At the ωB97X-D3(BJ) level, the gas-phase oxidative addition Mo(CH2CHCH2)Cp(CO) + H2 → MoH2(CH2CHCH2)Cp(CO) shows a cleaved H-H bond distance in the product of 2.91 angstrom, a bond order (Mayer) of the cleaved hydrogen–hydrogen bond in the reaction product of 0.00, a length of the newly formed Mo–H bond in the product of 1.67 angstrom, a Mayer bond index for the Mo-H bond formed in the product of 0.77 and a Hirshfeld atomic charge q(Mo) in the product of 0.38 e. According to ωB97X-D3(BJ), the gas-phase oxidative addition Co(CO)3 + H2 → CoH2(CO)3 (remark: a species has a lower, rearranged form; the path may end in a higher isomer of the product) has a cleaved H-H bond distance in the product of 3.03 angstrom, a bond order (Mayer) of the cleaved hydrogen–hydrogen bond in the reaction product of 0.10, a length of the newly formed Co–H bond in the product of 1.52 angstrom, a Mayer bond index for the Co-H bond formed in the product of 0.69 and a Hirshfeld atomic charge q(Co) in the product of -0.03 e. According to ωB97X-D3(BJ), the SiH2Cl2 + N2H4 → SiHCl2NHNH2 + H2 TS (protolysis, gas phase) (singlet path) has a H–H bond-forming distance of 1.10 angstrom and a Mayer bond order of the forming H-H bond of 0.41.